Computed values

With HSEsol, we obtain for Hg3S2Te (010) (space group Cc, #9) (6.5 Å film) an ionization energy of 5.83 eV.